Fe<sub>2</sub>PdRu in #123 by WC (remark: not the ground state) => density of states within about 0.2 eV of the Fermi energy 1.567 states/eV per atom, spin polarisation near the Fermi level -26.59 %, maximum site-projected spin moment 2.776 μ_B
AgCa in #63, under biaxial strain of -0.5% in the (001) plane by r2SCAN meta-GGA => density of states within about 0.2 eV of the Fermi energy 0.562 states/eV per atom, Fermi velocity averaged over the Fermi surface 5.889 10⁵ m/s, energy difference ΔE with respect to the unstrained lattice 0.290 meV/atom, mean in-plane stress σ<sub>∥</sub> (positive = tensile) -0.278 GPa
Ta2Se3 in P21/m by DFT (PBEsol) => density of states within about 0.2 eV of the Fermi energy 0.429 states/eV per atom
As<sub>3</sub>Ga<sub>4</sub>N in #215 by DFT-LDA (remark: doubtful) => density of states within about 0.2 eV of the Fermi energy 0.079 states/eV per atom